Simulation summary

| formula | symmetry | system | functional | highest power factor over relaxation time (300 K) [×10¹⁰ W/(m K² s)] | highest power factor over relaxation time (600 K) [×10¹⁰ W/(m K² s)] | highest power factor over relaxation time (900 K) [×10¹⁰ W/(m K² s)] |
|---|---|---|---|---|---|---|
| ZnAlPS | R3m, no. 160 | free holes | r²SCAN + SOC | 11 | 32 | 59 |